compound, space group, case, functional, remark, net spin magnetisation per cell [μB], maximum local spin moment [μB]
BeNa₂S₂, No. 15, "P atom occupying a S lattice site, 1 out of 12", DFT-LDA, -, 1, 0.246
O₄SbSc, No. 14, "neutral Sb vacancy, 24 atoms per supercell", AM05, "doubtful: the moment doesn't fit the electron count, so bands are partly filled on this k-mesh", 3.828, 0.922
cubic hafnium pyrovanadate, No. 205, "La atom occupying a Hf lattice site, 1 out of 4", r²SCAN, -, 1, 0.052
BaMgSiS4, P21/m, "Al substituting for Mg, 1 in 4", mBJ, -, 1, 0.210